First-principles data

rev-vdW-DF2 predicts that substitutional Zr at a lattice site 4.0 Å below the stepped Mo(321) surface has a Zr height above the topmost atoms of the clean surface of -3.98 angstrom, an off-site displacement of Zr of 0.02 angstrom, a Zr–Mo nearest-neighbour distance of 2.76 angstrom, a QTAIM charge of Zr of 1.04 e and a largest shift in a host atom's position of 0.10 angstrom. rev-vdW-DF2 gives Zr substituting for one Al atom at a depth of 2.1 Å in Al/Co-terminated CoAl(110) a Zr height above the topmost atoms of the clean surface of -2.00 angstrom, an off-site displacement of Zr of 0.12 angstrom, a Zr–Co nearest-neighbour distance of 2.46 angstrom, a Zr–Al nearest-neighbour distance of 2.87 angstrom, a QTAIM charge of Zr of 1.23 e and a largest shift in a host atom's position of 0.17 angstrom. rev-vdW-DF2 predicts that one Zr dopant at a first-layer Al lattice site of the Al(111) slab has a Zr height above the topmost atoms of the clean surface of 0.02 angstrom, an off-site displacement of Zr of 0.02 angstrom, a Zr–Al nearest-neighbour distance of 2.86 angstrom, a QTAIM charge of Zr of 0.73 e and a largest shift in a host atom's position of 0.06 angstrom.